Simulation summary

* orthorhombic Ni2Se [Cmcm, #63]: r2SCAN+rVV10 elastic constant (C11) 136 GPa, elastic constant (C12) 25.9 GPa, elastic constant (C13) 33.2 GPa, elastic constant (C22) 53.8 GPa, elastic constant (C23) 27.5 GPa, elastic constant (C33) 142 GPa
* monoclinic Sr2LaCoMnO7 [Cm, #8]: r2SCAN+U elastic constant (C11) 256 GPa, elastic constant (C12) 69.7 GPa, elastic constant (C13) 117 GPa, elastic constant (C22) 255 GPa, elastic constant (C23) 116 GPa, elastic constant (C33) 250 GPa
* Mg2TaNb2O8 [P-1]: r²SCAN elastic constant (C11) 333 GPa, elastic constant (C12) 127 GPa, elastic constant (C13) 112 GPa, elastic constant (C22) 307 GPa, elastic constant (C23) 129 GPa, elastic constant (C33) 248 GPa
* monoclinic NaTiO2 [C2/m, #12]: r2SCAN+U elastic constant (C11) 294 GPa, elastic constant (C12) 100 GPa, elastic constant (C13) 47.8 GPa, elastic constant (C22) 172 GPa, elastic constant (C23) 52.8 GPa, elastic constant (C33) 194 GPa